Simulation summary

Task: estimate the result of a mean-field microkinetic model on RPBE//rev-vdW-DF2 (worse than guessing on published processes) for ScSi thermal ALD (ScI$_3$ pulse, then SiCl$_4$ pulse, then H$_2$ pulse) on the Sc/Si-terminated (010) face of ScSi, axes c < a < b (doses: 10 Pa for 2 s then 100 Pa for 10 s then 100 Pa for 10 s, with 5 s purges) (remark: this model missed its lab check; the model has no silicide that is richer in Si; saturation is unsure, as dense layers rebuild the surface; no growth of ScSi, with solid ScCl3 favoured; that may be false, as this functional puts deposition too far uphill).
Answer: net areal density of Sc atoms added per cycle at 100 °C 0.00 atoms/nm²

Q: What does HSE06 on r2SCAN geometries give for an O atom (bonded to 3 In and 1 Zn; 3.83 Å from the defect) at interstitial H (charge +1; as a hydroxyl; nearest metals Zn at 2.3 Å, Zn at 2.4 Å, In at 2.6 Å, In at 2.8 Å and In at 2.9 Å) in amorphous indium zinc oxide with an atomic In:Zn ratio of 1:3 (remark: such values missed their lab check; a learned potential made the glass)?
A: The C_Q (e²qQ/h) of ¹⁷O is 2.29 MHz.